First-principles data

* delafossite ScAgO2: r2SCAN bulk modulus 137 GPa
* cubic Bi4Au3La3 in No. 220: HSEsol volume 26.9 Å³/atom